- splitting of SiH3SiH2SiH2* into SiH2SiH2* and SiH3* on the Mo3Si(110) surface with silicon as the outermost layer: rev-vdW-DF2 breaking Si–Si bond length in the transition state 2.69 Å, ν‡ (magnitude of the imaginary frequency, fixed slab) 114 cm⁻¹, Q_ads^TS (Bader, net) -0.41 e, zero-point vibrational energy correction to the forward reaction barrier -0.03 eV
- splitting of SiH3SiH2SiH2* into SiH3SiH2* and SiH2* on the tetragonal MoSi2(112) surface with silicon as the outermost layer: rev-vdW-DF2 breaking Si–Si bond length in the transition state 2.41 Å, ν‡ (magnitude of the imaginary frequency, fixed slab) 84 cm⁻¹, Q_ads^TS (Bader, net) -0.01 e, zero-point vibrational energy correction to the forward reaction barrier -0.02 eV
- Si2H6(ads) → 2 SiH3(ads) on CoSi2(111) with Si termination: rev-vdW-DF2 breaking Si–Si bond length in the transition state 2.57 Å, ν‡ (magnitude of the imaginary frequency, fixed slab) 186 cm⁻¹, Q_ads^TS (Bader, net) 0.07 e, zero-point vibrational energy correction to the forward reaction barrier -0.02 eV
- SiH3SiH2* decomposition to SiH3* + SiH2* on an Si-terminated MnP-type RhSi(011) slab with axes labelled so that b < a < c: rev-vdW-DF2 (remark: the saddle has no imaginary mode on a rigid slab; the saddle is mainly another motion than the bond's breaking) breaking Si–Si bond length in the transition state 2.93 Å, Q_ads^TS (Bader, net) 0.27 e, zero-point vibrational energy correction to the forward reaction barrier -0.04 eV
- elementary step Si3H8* → SiH3SiH2* + SiH3* over the Si termination of C49-TiSi2(021) indexed with a < c < b: rev-vdW-DF2 (remark: further bonds break past the saddle) breaking Si–Si bond length in the transition state 3.11 Å, ν‡ (magnitude of the imaginary frequency, fixed slab) 177 cm⁻¹, Q_ads^TS (Bader, net) -0.65 e, zero-point vibrational energy correction to the forward reaction barrier -0.06 eV